At the HSE level, an Al_{Si}-Co_{i} pair in c-silicon (charge 0, spin 1, about C3v symmetry, nucleus: Co with 1 Al at 2.42 Å and 9 Si at 2.47 to 2.77 Å, part of the defect and with the most spin) (remark: transition-metal guests' couplings missed their lab check; the orbital term is left out, and may be large) shows an isotropic ⁵⁹Co hyperfine coupling a of -128 MHz and an axial ⁵⁹Co hyperfine coupling b (A∥ = a + 2b) of 6.49 MHz.